Calculated properties

Formula; Symmetry; Method; Remark; Volume per atom [Å³ per atom]
BaTeCl; C2/m; SevenNet-l3i5 (machine-learned potential); doubtful: it relaxed to a cell whose proportions differ from the given one's by over 8%; 37.0
lithium silver indium selenide (LiAgIn₂Se₄); Aem2; SevenNet-0 (machine-learned potential); -; 28.2